First-principles data

DFT-r2SCAN predicts that an O atom (bonded to 1 Ga and 2 Zn; 3.91 Å from the defect) at an O vacancy (charge 0; the missing O was bonded to 1 Ga and 2 Zn; nearest metals Ga at 1.6 Å, Zn at 1.6 Å, Zn at 1.7 Å, Zn at 3.2 Å and Ga at 3.3 Å) in amorphous Ga-Zn-O with Ga:Zn = 1:5 (remark: such values missed their lab check; a learned potential made the glass) has a ¹⁷O quadrupole coupling constant (C_Q) of 3.90 MHz and a quadrupolar asymmetry of 0.65. LAK on r2SCAN geometries gives an O atom (bonded to 3 In and 1 Ga; 3.37 Å from the defect) at interstitial H (charge -1; as H on metal; nearest metals In at 2.0 Å, In at 2.0 Å, In at 2.8 Å, In at 2.9 Å and In at 3.0 Å) in amorphous phase of In-Ga-Zn-O with 3:1:1 cation stoichiometry (remark: such values missed their lab check; a learned potential made the glass; usually not the lowest form at this charge; includes a lasting rearrangement of the glass) a ¹⁷O quadrupole coupling constant (C_Q) of 2.31 MHz. HSE06 on r2SCAN geometries predicts that an O atom (bonded to 1 Ga and 2 Zn; 3.39 Å from the defect) at an O vacancy (charge 0; the missing O was bonded to 2 In and 1 Ga; nearest metals Ga at 1.8 Å, In at 1.8 Å, In at 2.7 Å, Ga at 2.9 Å and Zn at 3.3 Å) in InGaZnO$_4$ (amorphous, low density, 5.53 g/cm³) (remark: such values missed their lab check; a learned potential made the glass) has a ¹⁷O quadrupole coupling constant (C_Q) of 4.93 MHz. LAK on r2SCAN geometries predicts that an O atom (bonded to 1 In and 3 Zn; 3.15 Å from the defect) at an O vacancy (charge 0; the missing O was bonded to 1 Ga and 3 Zn; nearest metals Ga at 1.4 Å, Zn at 1.7 Å, Zn at 2.0 Å, Zn at 2.2 Å and In at 2.9 Å) in amorphous In-Ga-Zn oxide (In:Ga:Zn = 1:1:2) (remark: such values missed their lab check; a learned potential made the glass) has a ¹⁷O quadrupole coupling constant (C_Q) of 1.96 MHz. HSE06 on r2SCAN geometries predicts that an O atom (bonded to 1 In, 1 Ga and 2 Zn at 1.85 to 2.22 Å) in amorphous phase of In-Ga-Zn-O with 2:1:3 cation stoichiometry (defect-free, melt-quenched sample 2) (remark: such values missed their lab check; a learned potential made the glass) has a ¹⁷O quadrupole coupling constant (C_Q) of 2.35 MHz. HSE06 on r2SCAN geometries gives an O atom (bonded to 4 Zn; 3.00 Å from the defect) (the higher in coupling of 2 such) at interstitial H (charge -1; as a hydroxyl; nearest metals Zn at 2.3 Å, Zn at 2.3 Å, In at 2.5 Å, Zn at 2.6 Å and Zn at 2.6 Å) in amorphous In-Zn oxide (In:Zn = 1:5) (remark: such values missed their lab check; a learned potential made the glass; it may ionize in a larger cell; metals trap two of the electrons, and in HSE06 such forms are almost never as stable as charge +1; includes a lasting rearrangement of the glass) a ¹⁷O quadrupole coupling constant (C_Q) of 2.66 MHz. LAK on r2SCAN geometries predicts that an O atom (bonded to 2 In and 1 Ga; 2.14 Å from the defect) at interstitial H (charge -1; as a hydroxyl; nearest metals Ga at 2.7 Å, In at 2.7 Å, In at 2.8 Å, In at 2.9 Å and In at 3.1 Å) in amorphous phase of In-Ga-Zn-O with 2:2:1 cation stoichiometry (remark: such values missed their lab check; a learned potential made the glass; metals trap two of the electrons, and in HSE06 such forms are almost never as stable as charge +1) has a ¹⁷O quadrupole coupling constant (C_Q) of 5.01 MHz. HSE06 on r2SCAN geometries predicts that an O atom (neighbours Ga at 1.85 Å (which has 4 O), Ga at 1.88 Å (4 O), In at 2.12 Å (5 O); 3.12 Å from the defect) at an O vacancy (charge +2; the missing O was bonded to 1 In and 2 Ga; nearest metals Ga at 2.2 Å, In at 2.6 Å, Ga at 3.0 Å, Zn at 3.4 Å and In at 3.5 Å) in amorphous phase of In-Ga-Zn-O with 1:3:2 cation stoichiometry (remark: such values missed their lab check; a learned potential made the glass; includes a lasting rearrangement of the glass) has a ¹⁷O quadrupole coupling constant (C_Q) of 4.19 MHz and a quadrupolar asymmetry of 0.18. HSE06 on r2SCAN geometries gives an O atom (bonded to 1 In and 2 Ga at 1.85 to 2.19 Å) in amorphous In-Ga-O with In:Ga = 1:1 (defect-free, melt-quenched sample 1) (remark: such values missed their lab check; a learned potential made the glass) a ¹⁷O quadrupole coupling constant (C_Q) of 6.19 MHz. LAK on r2SCAN geometries predicts that an O atom (bonded to 3 In and 1 Ga at 1.94 to 2.28 Å) in amorphous In-Ga-Zn oxide (In:Ga:Zn = 3:1:2) (defect-free, quenched sample 4) (remark: such values missed their lab check; a learned potential made the glass) has a ¹⁷O quadrupole coupling constant (C_Q) of -2.77 MHz. DFT-r2SCAN predicts that an O atom (bonded to 2 In and 1 Zn; 3.46 Å from the defect) at an O vacancy holding one H (charge -1; as H on metal; the missing O was bonded to 2 In and 1 Ga; nearest metals Ga at 1.5 Å, In at 1.7 Å, In at 2.3 Å, Ga at 3.8 Å and In at 3.9 Å) in amorphous phase of In-Ga-Zn-O with 2:1:1 cation stoichiometry (remark: such values missed their lab check; a learned potential made the glass; metals trap two of the electrons, and in HSE06 such forms are almost never as stable as charge +1; the sign means little, as η is near 1) has a ¹⁷O quadrupole coupling constant (C_Q) of -3.86 MHz and a quadrupolar asymmetry of 0.92. LAK on r2SCAN geometries predicts that an O atom (bonded to 1 In and 3 Ga; 2.78 Å from the defect) at an O vacancy (charge 0; the missing O was bonded to 1 In and 2 Ga; nearest metals In at 1.5 Å, Ga at 1.8 Å, Ga at 2.5 Å, Ga at 3.4 Å and Ga at 3.7 Å) in amorphous In-Ga-O with In:Ga = 1:5 (remark: such values missed their lab check; a learned potential made the glass; the sign means little, as η is near 1) has a ¹⁷O quadrupole coupling constant (C_Q) of 2.79 MHz.